DFT results

RPBE-D3//r2SCAN+rVV10 run on SiH2I2 on amorphous Al2O3 with 7.2 OH/nm², associative (non-dissociative) adsorption at 0.90 nm⁻² (remark: not checked against measurements; partly dissociated, with a bond stretched by over 18%; one small patch, and a learned potential made the glass; the surface is metastable, as it has a lower form; a bond of the surface opens) finished: adsorption energy (negative if bound) = -1.14 eV
r2SCAN+rVV10 run on CH2F2 adsorbate on a bare silicon (100) substrate, p(2×2) buckled-dimer surface, associative (non-dissociative) adsorption at 0.85 nm⁻² (remark: this method missed its lab check) finished: adsorption energy (negative if bound) = -0.32 eV